Calculated properties

Within G0W0@ωB97X-D3(BJ)//ωB97X-D3(BJ), gaseous TeMe(OtBu) (name: (tert-butoxo)(methyl)tellurium) is found to have an EB of occupied level 1 (numbered from the HOMO, degenerate levels grouped) of 7.7 eV. Within ωB97M-V/SMD//B3LYP-D4 with no outer waters, [B(C2H3O2)2(OH)(H2O)] in water (tetrahedral, singlet, ligand bound by 2 carboxyl O; ligand, in any protonation state: acetate) is found to have an E_HOMO of -10.603 eV, an E(LUMO) (may correspond to a diffuse state) of 0.714 eV, a continuum-model energy of solvation of -67.4 kJ mol⁻¹ and a dipole moment of 3.83 D. Within LAK on r²SCAN geometries, an O atom (bonded to 3 In and 1 Zn; 3.62 Å from the defect) at interstitial H (charge -1; as a hydroxyl; nearest metals In at 2.2 Å, In at 2.5 Å, Zn at 2.5 Å, In at 2.9 Å and Zn at 3.2 Å) in a-InZnO (In:Zn = 2:1) (remark: such values missed their lab check; a learned potential made the glass; it may ionize in a larger cell; metals trap two of the electrons, and in HSE06 such forms are almost never as stable as charge +1) is found to have a ¹⁷O quadrupolar coupling constant C_Q of 2.22 MHz. a rutile cell of 16 TiO2 formula units with 1 Ti replaced with Ga and 1 Li inserted interstitially (lowest in energy of the arrangements tried, relaxed to σij = 0, Cm space group) was studied in r²SCAN+rVV10 (remark: not checked against measurements; the rutile cell can't hold a distortion that may lower it), where its O weight at the valence band maximum (VBM) equals 0.98, its relative contribution of Ti orbitals to the CB edge equals 0.94 and its relative contribution of O orbitals to the CB edge equals 0.06. the reactant complex of the gas-phase protolysis WOCl4 + CH3SH → WO(CH3S)Cl3 + HCl (singlet) was studied in ωB97M-V//ωB97X-D3(BJ) (remark: not checked against measurements), where its enthalpy relative to the separated reactants at 298 K equals -57.4 kJ mol⁻¹. AlAs (F-43m) with Si on 1.56% of the Al sites (3.4×10²⁰ cm⁻³) (periodic array of neutral dopants, at the undoped r2SCAN lattice, no spin-orbit coupling) was studied in HSE06 on r²SCAN geometries (remark: not checked against measurements), where its Fermi energy measured from the bottom of the conduction band in the dopant-free host with as many added electrons and a uniform neutralizing background equals 0.228 eV. A nearest-neighbor Al_Zn–V_Zn pair in zinc-blende ZnS (charge state -1, Cs symmetry) was studied in PBEsol at r²SCAN's lattice (remark: the defect has a further local mode, which wasn't calculated), where its mean bond length d_Al–S from the defect Al to its 4 nearest S atoms (64-atom host supercell, 1×1×1 k-mesh) equals 2.287 Å. The point defect Sn_Zn in zincite (ZnO) (M_tot = 0 μ_B at q = +2, M_tot = 1 μ_B at q = +1) was studied in r2SCAN meta-GGA (remark: one charge would lose its carrier to a band; depends on the cell's size), where its mass-weighted structural difference ΔQ = (Σ mi ΔR_i²)^½ between charge states +2 and +1 equals 0.82 amu^½ Å and its ΔR_max between charge states +2 and +1 equals 0.06 Å. Within r2SCAN meta-GGA, oxygen interstitial close to the amorphous HfO2/amorphous InGa3Zn2O8 interface (5.9 Å into the amorphous InGa3Zn2O8 from interface 1, bonded to 1 Ga + 1 O + 1 Zn at charge 0, bonded to 3 Ga at charge -2) (remark: one site in one model; includes a wider rearrangement of the stack; the defect moves or rebonds away from this site; not converged with the cell's size; its depth differs with its charge; the same calculation in HSE06 missed its lab check) is found to have an effective correlation energy U for defect charge q = -1 of -0.60 eV. A Ga atom (neighbours O at 1.85, 1.85, 1.86 and 1.89 Å; nearest metal Ga at 3.21 Å; 2.63 Å from the defect) at interstitial H (charge +1; as a hydroxyl; nearest metals Zn at 2.4 Å, In at 2.5 Å, Zn at 2.5 Å, Ga at 2.6 Å and Zn at 2.7 Å) in In-Ga-Zn oxide (amorphous, 3:2:1 metal atomic ratio) was studied in HSE06 on r²SCAN geometries (remark: such values missed their lab check; a learned potential made the glass), where its ⁷¹Ga quadrupolar coupling constant C_Q equals 12.7 MHz and its EFG asymmetry parameter η equals 0.30. Within HISS, a nearest-neighbor Si_Al–H_i pair in sapphire (Al2O3) (μ_tot(q = +1) = 1 μB, μ_tot(q = 0) = 0 μB, q = +1 in a metastable atomic configuration) (remark: one charge is never the lowest (negative U); such values missed their lab check) is found to have a vertical luminescence energy for conduction-band electron capture, initial defect charge +1 of 1.67 eV, an E_abs for electron photoemission to the conduction band from q = 0 (vertical) of 7.21 eV, a vertical emission energy for radiative capture of a hole by the defect in charge state 0 of 2.23 eV and a vertical hole photoionization energy of the defect in charge state +1 of 7.78 eV. Within B3LYP-D4/C-PCM with no outer waters, the aqueous [Sc(C10H12N2O8)(H2O)]⁻ ion (distorted pentagonal bipyramidal, singlet, ligand bound by 2 amine N and 4 carboxyl O; ligand, in any protonation state: ethylenediaminetetraacetate) is found to have a harmonic frequency of the highest-energy normal mode of 3846 cm-1. Within r2SCAN meta-GGA, F at the Σ5 (310)[001] symmetric tilt grain boundary in fcc Au (one solute atom per 0.54 nm²) (remark: not checked against measurements) is found to have an E_seg^FS (substitutional site in bulk Au → as-cleaved surface site, negative = bound) of -0.48 eV. the metathesis reaction SnH2Cl2 + BH3 → SnH3Cl + BH2Cl in the gas phase was studied in PBE0-D3(BJ)//ωB97X-D3(BJ) (remark: not checked against measurements), where its enthalpy of activation at 298 K (singlet pathway, from separated reactants) equals -16.2 kJ mol⁻¹. O-site F in amorphous In-Ga mixed oxide ([In]:[Ga] = 1:1) (site average) was studied in HSE06 hybrid DFT (remark: a learned potential made the glass; not checked against measurements; the sites that gave a value needn't be typical), where its Fermi level, counted upwards from the conduction band minimum, at which the ion takes two electrons and parts into a neutral O vacancy and a distant ion (charge +1) equals 0.59 eV. Within optB88-vdW//rev-vdW-DF2, the surface reaction MoO2Br2_ad → MoOBr2_ad + O_ad on Si-terminated Mo3Si(110) in the presence of 7.4 coadsorbed Cl per nm² (A = 1.35 nm²) (remark: the same calculation in rev-vdW-DF2 missed its lab check on clean surfaces' barriers; the saddle has no imaginary mode on a rigid slab; the layer rearranges into a higher form than its reference, and a lower one may exist) is found to have an ETS − E(gas-phase reactant) of -0.60 eV. Within r2SCAN meta-GGA, an In atom (bonded to 5 O; 2.55 Å from the defect) at interstitial H (charge -1; as a hydroxyl; nearest metals In at 2.6 Å, Zn at 2.6 Å, In at 2.6 Å, In at 2.9 Å and Zn at 2.9 Å) in a-InZnO (In:Zn = 1:1) (remark: not checked against measurements; a learned potential made the glass; metals trap two of the electrons, and in HSE06 such forms are almost never as stable as charge +1; includes a lasting rearrangement of the glass; without the cell's charged background, about 0.2 eV higher per unit of positive charge; with the core hole its sign may differ) is found to have an initial-state chemical shift of the In 1s binding energy from its mean in the defect-free film of 0.40 eV and an initial-state chemical shift of the In 1s XPS binding energy from the same atom's defect-free value of 0.33 eV. the reaction cyclo[CH2CH2CHCHCH2CHCHCH]* → cyclo[CH2CHCHCH2CHCHCHCH]* + H* on Al/Cu-terminated θ-CuAl2(101) was studied in harmonic transition-state theory on optB88-vdW//rev-vdW-DF2 (remark: the same calculation in rev-vdW-DF2 missed its lab check on barriers; the surface itself rearranges), where its log10 kb (s⁻¹ per site, unit coverages) at 300 °C equals 7.9. An O atom (bonded to 3 Ga; 2.46 Å from the defect) at an O vacancy (charge 0; the missing O was bonded to 2 Ga and 1 Zn; nearest metals Zn at 1.5 Å, Ga at 1.6 Å, Ga at 1.8 Å, Ga at 3.1 Å and Ga at 3.3 Å) in a-GaZnO (Ga:Zn = 2:1) was studied in r2SCAN meta-GGA (remark: not checked against measurements; a learned potential made the glass; with the core hole its sign may differ), where its initial-state chemical shift of the O 1s binding energy from its mean in the defect-free film equals -0.33 eV and its initial-state chemical shift of the O 1s XPS binding energy from the same atom's defect-free value equals 0.07 eV. Within r²SCAN on HSE06 geometries, a nearest-neighbor Zn_Ga–Zn_Ga pair in monoclinic Ga2O3 (charge -1, spin 1/2, on the Ga site with 4 O at a mean 1.84 Å and the Ga site with 4 O at a mean 1.84 Å, about Cs symmetry, nucleus: Ga with 4 O at 1.83 to 1.87 Å, 3.55 Å from the atom with the most spin, mean of 2 alike) (remark: the isotropic part lacks core polarization; in a test radical the isotropic part was over 25% off the all-electron value) is found to have an A_iso(⁶⁹Ga) of -5.07 MHz and a ⁶⁹Ga anisotropic hyperfine parameter b (A∥ = a + 2b) of 0.50 MHz. the polar Pca2₁ phase of Hf0.5Zr0.5O2 with 6.25 cat.% Sn (biaxially strained (0%) (001) film, single Hf15Zr15Sn2O64 SQS, coherent polarization reversal through the tetragonal structure) was studied in r²SCAN+rVV10 (remark: not checked against measurements), where its energy barrier for polarization reversal equals 60.7 meV per formula unit, its ΔE between final and initial polarization states, E_final − E_initial, with dopants kept on their original sites equals 1.3 meV per formula unit and its ferroelectric polarization Ps along c, half of the total reversal 2P_s equals 52.2 μC/cm². A nearest-neighbor N_O–Ti_Hf pair in monoclinic HfO2 [P21/c] (charge 0, spin 1/2, on the O site with 3 Hf at a mean 2.08 Å, about C1 symmetry, nucleus: O with 3 Hf at 2.04 to 2.14 Å, 2.8 Å from the atom with the most spin) was studied in r²SCAN on HSE06 geometries (remark: this charge is never the stable one), where its e²qQ/h for ¹⁷O equals -0.50 MHz and its spin density integrated over the atom's Voronoi cell equals 0.028 electrons. A Ga atom (bonded to 4 O and 1 H; to 5 O without the defect; 1.99 Å from the defect) at an O vacancy holding two H (charge +2; as one H on metal and a hydroxyl; the missing O was bonded to 3 Ga; nearest metals Ga at 1.8 Å, Ga at 2.0 Å, Ga at 2.2 Å, Ga at 3.1 Å and Zn at 3.6 Å) in a-GaZnO (Ga:Zn = 5:1) was studied in HSE06 on r²SCAN geometries (remark: such values missed their lab check; a learned potential made the glass), where its ⁷¹Ga quadrupolar coupling constant C_Q equals -19.2 MHz. gaseous MgCp(SiMe3) (name: (cyclopentadienyl)(trimethylsilyl)magnesium) was studied in binary-encounter-Bethe (BEB) theory on G0W0 levels//ωB97X-D3(BJ) (remark: this method missed its lab check), where its maximum total electron-impact ionization cross section equals 29.0 Å². Within r²SCAN+rVV10, (Na, Nb) co-substituted perovskite BaTiO3 (1 Na on Ba sites and 1 Nb on Ti sites per 8 formula units) (single stress-free SQS cell, R3m) (remark: not checked against measurements) is found to have an average Nb–ligand bond length of 1.993 Å, a minimum Nb bond distance d_min of 1.952 Å, an effective coordination number (ECN) of niobium of 5.9, a maximum Nb displacement from the ideal position of 0.11 Å and a maximum O displacement from the ideal position of 0.04 Å. Within transition-state theory on RPBE//r²SCAN+rVV10, the etch step (*Ge)(*Si)Si(OH)2 + H2O(g) + H2O(g) → (*Si)Si(OH)3 + *GeH + H2O(g) (H2O breaking the Si-Ge back bond, with a second H2O as the proton's relay; once the site has reacted with 1 H2O) on Si0.5Ge0.5(100)(2×1) with two H per dimer (one on each atom) (at the Si initially bonded to O at 1.64 and 1.65 Å, Si at 2.36 Å and Ge at 2.40 Å, breaking its 2.40 Å bond, 1.22 nm² cell) (remark: r2SCAN+rVV10 missed its lab check on barriers; one random arrangement of the alloy) is found to have a log10 k (k in s⁻¹, reaction from the adsorbed state, 25 °C) of -15.2, a log10 k (k in s⁻¹, reaction from the adsorbed state, 250 °C) of -3.8 and a log10 k (k in s⁻¹, reaction from the adsorbed state, 600 °C) of 2.2. Within BEEF-vdW on rev-vdW-DF2 geometries, an ordered monolayer of the sulfonic acid C18H38O3S (R-SO3H → RSO3* + ½ H2, R = octadecyl) on W(110) (clean surface) (remark: not checked against measurements; a small difference, which magnifies errors) is found to have a differential reaction energy per molecule from 3.54 to 4.04 molecules/nm² (negative = favorable) of -2.4 eV and a differential reaction energy per molecule from 4.04 to 4.72 molecules/nm² (negative = favorable) of -4.4 eV. The metal atom (of those within 4 Å) whose 1s level changes most at interstitial H (charge +1) in a-InZnO (In:Zn = 1:3) was studied in HSE06 ΔSCF on r²SCAN geometries (remark: not checked against measurements; a learned potential made the glass; some sites include a lasting rearrangement of the glass), where its site-to-site variation (1σ) in the In 3d core-level shift across the 6 sites where the atom in question is In equals 0.26 eV and its site-to-site variation (1σ) in the Zn 2p core-level shift across the 25 sites where the atom in question is Zn equals 0.32 eV. Within PBEsol on r²SCAN geometries, an added Fe atom in organosilicate glass (SiCOH), methyl-to-silicon ratio 2:3 (-1 charge state, Fermi level at the middle of the gap, averaged over supercells using the most stable site in each) (remark: not checked against measurements; the glass is a bond-switching model) is found to have a dissolution energy relative to bulk Fe of 6.04 eV and a solution energy with a gas-phase Fe atom as reference of 0.38 eV. Within r2SCAN meta-GGA, an O atom (bonded to 3 Ga; 3.25 Å from the defect) at an O vacancy holding one H (charge +1; as H on metal; the missing O was bonded to 3 Ga; nearest metals Ga at 1.7 Å, Ga at 2.1 Å, Ga at 2.2 Å, Ga at 3.4 Å and Ga at 3.6 Å) in amorphous In-Ga oxide (In:Ga = 1:5) (remark: such values missed their lab check; a learned potential made the glass; the structure isn't a minimum in HSE06) is found to have a ¹⁷O quadrupolar coupling constant C_Q of -3.77 MHz and an EFG asymmetry parameter η of 0.87. S-doped GaP (F-43m, 6.25% of P sites substituted, 1.5×10²¹ cm⁻³) (non-SOC calculation, ordered array of neutral impurities, host at its undoped r2SCAN lattice constants) was studied in r2SCAN meta-GGA (remark: not checked against measurements), where its v_doped/v_undoped (band velocity at the Fermi surface, supercell folding corrected) equals 0.98, its unfolded spectral weight at the Fermi wave vector kF equals 88 %, its S character of the band at the Fermi surface equals 4.9 % and its site-projected band weight at the Fermi surface (replaced atom, before doping) equals 2.5 %. Within DFT (PBEsol), Co [P63/mmc] (in biaxial tension in (0001), equal strains in the plane, free along its normal) is found to have a strain along the plane normal under 12% biaxial strain of -7.7 %, a strain along the plane normal under 14% biaxial strain of -9.4 % and a strain along the plane normal under 16% biaxial strain of -11.4 %.